DFT results

Ga3N2P (Imm2), (100) surface, 5.1 Å film
functional: HSE06
electron affinity (EA): 3.88 eV

CdZnSiO4 (Cm), neutral O vacancy (site 2 of 6), 28-atom cell
functional: HSE06
calculated maximum bandgap in the neighbourhood of the Fermi energy: 2.377 eV
calculated gap between the highest occupied and lowest unoccupied levels: 2.377 eV

L12 Pd3Sn (Pm-3m), yttrium substituting for tin (Y_Sn), 1 in 8
functional: PBEsol
energy of substitution: -1.18 eV

trigonal HgZn5Te6 (P3m1), neutral zinc on the tellurium site (Zn_Te) (site 3 of 6), 36-atom cell, from the pure elements
functional: PET-MAD-S 1.6 (machine-learned potential)
defect formation enthalpy ΔHf: 3.53 eV